We ran HSE06 on r2SCAN geometries on an O atom (bonded to 2 In and 1 Ga; 3.83 Å from the defect) at an O vacancy holding one H (charge -1; as H on metal; the missing O was bonded to 2 In and 1 Ga; nearest metals In at 1.9 Å, In at 1.9 Å, Ga at 1.9 Å, In at 3.3 Å and Ga at 3.5 Å) in amorphous indium gallium oxide with an atomic In:Ga ratio of 1:2 (remark: such values missed their lab check; a learned potential made the glass; metals trap two of the electrons, and in HSE06 such forms are almost never as stable as charge +1) and found that its quadrupole coupling C_Q of ¹⁷O is 3.84 MHz.